## bare, unpassivated (100) TiN, C atom (bonded to 3 H and N) of intact adsorbed MeNH2, adsorption density 0.86 nm⁻²
r2SCAN+rVV10 results
length of the C–H bond: 1.09 angstrom
length of the C–N bond: 1.47 angstrom
Δz above the uppermost heavy atom of the adsorbate-free surface: 3.0 angstrom

## bare h-La<sub>2</sub>O<sub>3</sub>(0001), C atom (bonded to H and 2 C, and to La of the surface; one of 2 alike) of intact adsorbed aniline, adsorption density 0.83 nm⁻²
r2SCAN+rVV10 results
length of the C–H bond: 1.09 angstrom
r(C-C): 1.39 angstrom
C–La(surf) bond length: 3.16 angstrom
Δz above the uppermost heavy atom of the adsorbate-free surface: 2.4 angstrom

## α-cristobalite SiO2(101) with 4.9 single silanols per nm², C atom (in C3H9O4Si; bonded to 3 H and Si) of the adsorbed product of the step O-SiHMe(OEt)* + O3 → O-SiMe(OEt)(OOOH)* (earlier: SiHMe(OEt)2 binds at O-H and loses OEt as EtOH), coverage 0.61 per nm²
r2SCAN+rVV10 results
remark: the product may have lower forms
length of the C–H bond: 1.09 angstrom
length of the C–Si bond: 1.83 angstrom
Δz above the uppermost heavy atom of the adsorbate-free surface: 2.4 angstrom

## Si(100)-(2×1) slab with one OH at the same end of every dimer in a row and one H at the opposite end, C atom (in a molecule with no bond to the surface; bonded to 3 H and C) of intact adsorbed BuNH2, adsorption density 0.85 nm⁻²
r2SCAN+rVV10 results
remark: the surface is metastable, as it has a lower form
length of the C–H bond: 1.09 angstrom
r(C-C): 1.52 angstrom
Δz above the uppermost heavy atom of the adsorbate-free surface: 2.8 angstrom

## Si<sub>0.5</sub>Ge<sub>0.5</sub>(100)-2×1 with 1 ML of H (one on every dimer atom), C atom (in C2H2; bonded to H and C, and to Si of the surface) of reacted C2H2 (inserted into a surface Ge-Si bond), adsorption density 0.82 nm⁻²
r2SCAN+rVV10 results
remark: one random arrangement of the alloy; other products may be lower
length of the C–H bond: 1.09 angstrom
r(C-C): 1.34 angstrom
C–Si(surf) bond length: 1.87 angstrom
Δz above the uppermost heavy atom of the adsorbate-free surface: 1.5 angstrom

## clean (0001) surface of cobalt, C atom (in C6H14N; bonded to 3 H and C; one of 4 alike) of the adsorbed product of the step SiH3(NiPr2) → SiH3* + NiPr2*, adsorption density 1.19 nm⁻²
r2SCAN+rVV10 results
remark: the product may have lower forms
length of the C–H bond: 1.09 angstrom
r(C-C): 1.53 angstrom
Δz above the uppermost heavy atom of the adsorbate-free surface: 3.3 angstrom

## a-Al<sub>2</sub>O<sub>3</sub> (7.2 OH/nm²), C atom (bonded to H, O and 2 C; one of 4 alike) of intact adsorbed Ti(OiPr)4, adsorption density 0.45 nm⁻²
r2SCAN+rVV10 results
remark: one small patch, and a learned potential made the glass; the surface is metastable, as it has a lower form; a bond of the surface opens
length of the C–H bond: 1.10 angstrom
length of the C–O bond: 1.44 angstrom
r(C-C): 1.52 angstrom
Δz above the uppermost heavy atom of the adsorbate-free surface: 0.5 angstrom

## aminated (001) surface of monoclinic HfO<sub>2</sub> with 3.8 bridging NH<sub>2</sub> and 3.8 bridging OH groups per nm², C atom (bonded to 3 H and C; one of 2 alike) of intact adsorbed iPrOH, adsorption density 0.95 nm⁻²
r2SCAN+rVV10 results
remark: the surface is metastable, as it has a lower form
length of the C–H bond: 1.09 angstrom
r(C-C): 1.52 angstrom
Δz above the uppermost heavy atom of the adsorbate-free surface: 2.9 angstrom

## AlN (10-10) face with all top aluminum sites singly occupied by NH<sub>2</sub> and all top nitrogen sites singly occupied by hydrogen, C atom (in C2H5Zn; bonded to 2 H, C and Zn) of the adsorbed product of the step N-H* + ZnEt2 → N-ZnEt* + C2H6, adsorption density 1.08 nm⁻²
r2SCAN+rVV10 results
remark: the product may have lower forms
length of the C–H bond: 1.10 angstrom
r(C-C): 1.53 angstrom
length of the C–Zn bond: 1.96 angstrom
Δz above the uppermost heavy atom of the adsorbate-free surface: 1.9 angstrom